Calculated properties

At the r2SCAN-D4/SMD//B3LYP-D4 level, the aqueous-phase oxidation of GeH(GeH₃)(SiH₃)-SiH₃ (a model cluster for SiGe) with H₂O₂ at the Ge-Si bond (3 further explicit waters, etchant at 1 mol/L, a second alternative to the lowest path found, one-step oxidation) (remark: this method missed its lab check; ωB97M-V's barriers for Ge and SiGe are far above those from measured etch rates) shows a Gibbs free energy barrier at 25 °C (largest rise from the reactants or any preceding minimum) of 84.1 kJ/mol.
At the ωB97M-V/SMD//B3LYP-D4 level, the aqueous cleavage of the Ge-O bond of Ge(OGeH3)2(OH)-OGeH3 (a cluster model of GeO2) by HF (3 further explicit waters, etchant at 1 mol/L, associative path) (remark: this method missed its lab check) shows a Gibbs free energy barrier at 25 °C (largest rise from the reactants or any preceding minimum) of 45.7 kJ/mol, a common logarithm of the transition-state theory (TST) rate per bond per second in 1 molar etchant at 25 °C of 4.8 and a log_10 of the second-order transition-state theory rate constant per bond in M⁻¹ s⁻¹ (25 °C, dilute limit) of 4.8.
At the ωB97M-V/C-PCM//B3LYP-D4 level, HF-mediated Si–N bond cleavage in the Si(NH₂)₂(OH)-NHSiH₃ cluster model of SiN_x in water (no further explicit solvent waters, etchant at 1 M, associative alternative path, not the lowest located) (remark: this method missed its lab check; ωB97M-V's Si-N barriers are far below those from measured etch rates) shows a Gibbs free energy barrier at 25 °C (largest rise from the reactants or any preceding minimum) of 121.5 kJ/mol.
At the LC-ωPBE-D3(BJ)/SMD//B3LYP-D4 level, H₂O₂-induced Si–Ge bond oxidation with F⁻ participation in aqueous medium for a cluster mimicking SiGe (Si(GeH₃)₃-GeH₃) (3 more explicit waters, c(etchant) = 1 mol/L, etchant preassembled, oxidation in multiple steps) (remark: this method missed its lab check; ωB97M-V's barriers for Ge and SiGe are far above those from measured etch rates) shows a Gibbs free energy barrier at 25 °C (largest rise from the reactants or any preceding minimum) of 147.9 kJ/mol and a log10 of the reaction rate per bond in 1/s from the Eyring equation at 25 °C with the preassociated etchant complex at 1 M of -13.1.
According to r2SCAN-D4/SMD//B3LYP-D4, aqueous-phase Si–N bond scission by HF + H₃O⁺ in the SiCN model cluster Si(NH₂)₃-N(CH₃)SiH₃ (3 extra explicit H2O, [preassociated etchant] = 1 M, associative alternative to the lowest-energy path found) (remark: this method missed its lab check; rough, as a constrained structure stands in for a saddle; ωB97M-V's Si-N barriers are far below those from measured etch rates) has a Gibbs free energy barrier at 25 °C (largest rise from the reactants or any preceding minimum) of 50.5 kJ/mol.